First-principles data

| Crystal | Space group | Case | Method | Remark | Result |
|---|---|---|---|---|---|
| zinc-blende InP | F-43m | Sn on In's site next to a vacancy of P | DFT-r2SCAN | - | charge-state transition level (2+/0) referenced to the VBM 0.50 eV |
| natrotantite (Na2Ta4O11) | - | H_{i} center, under the most favorable growth conditions for the defect | r2SCAN with HSE06 band edges | - | defect formation energy with EF halfway between the VBM and CBM 0.28 eV |
| orthorhombic CuSbSe2 | Pnma | - | DFT-HSE06 | - | computed Eg (1L) 0.85 eV |
| alpha-Ga4GeO8 | C2/m | interstitial H, in the growth that favours it most | r2SCAN with HSE06 band edges | - | defect formation energy at the valence band maximum (q = +1) -2.14 eV; defect formation energy at the valence band maximum (q = -1) 5.70 eV |
| Sr3SnAs4 | Pnma | S on As's site, site 4c at 0.18 0.25 0.79 | DFT-HSE06 | further charges may be stable | charge-state transition level (1+/0) referenced to the VBM 1.14 eV; charge-state transition level (1+/0) under the CBM 0.01 eV |
| Sr3MnSn2O9 | P-3m1 | (01-11) surface, ending in MnSn2O6 over Sr3O3, from the bulk band edges | DFT-HSE06 | - | ionization energy 6.51 eV |
| orthorhombic Bi3B5O12 | Pnma | Pb_{Bi} center, direct coordinates 0.04 0.25 0.19, Wyckoff symbol 4c | r2SCAN+rVV10 with HSE06 band edges | further charges may be stable | unpaired electron count at charge 0 1; unpaired electron count at charge -1 0.00 |
| tetragonal Li2CN2 | I4/mmm | H_{i} center, under the most favorable growth conditions for the defect | r2SCAN with HSE06 band edges | - | defect formation energy at the valence band maximum (q = +1) -0.04 eV; defect formation energy at the valence band maximum (q = 0) 3.29 eV; defect formation energy at the valence band maximum (q = -1) 5.52 eV |